Simulation summary

Calculations on the germanium defect in Al$_{18}$Ga$_{30}$N$_{48}$ with VASP (PBEsol, Makov-Payne) yield a (+/−) CTL depth of -0.801 eV and an E$_{opt}$ of 0.617 eV.
Calculations on (CH3)2Sn[N(CH3)2][N(C2H5)2] (T = 200 °C) with B3LYP-D3(BJ) yield a transition-state energy on oxide of -0.63 eV and a reaction energy on oxide of -0.73 eV.
Calculations on Ca2(PO4)I (Pbcm) with evGW0 yield a calculated VBM–CBM gap of 7.02 eV.
Calculations on monoclinic lutetium oxyhydroxide (LuO(OH)) (No. 11) with r2SCAN yield a ρ of 8.35 g/cm3, a ΔE vs. competing phases of -19 meV atom⁻¹ and a crystal binding energy relative to isolated atoms of 5.93 eV atom⁻¹.
With r2SCAN, we obtain for tetragonal Pt$_{3}$Ti (No. 139) a net magnetization of 0.00 Bohr magnetons per atom.
Calculations on a neutral O vacancy in BaSnAs2O6 (R-3m) (O-rich) with r2SCAN yield an E$_{form}$ of 3.74 eV.
With r2SCAN, we obtain for the (210) surface of rock-salt VH (Fm-3m) a specific surface energy of 1.69 J m-2.
Calculations on the (310) surface of Ba2Pd6Sb (C2/m) with r2SCAN yield a vacuum work function of 3.16 eV.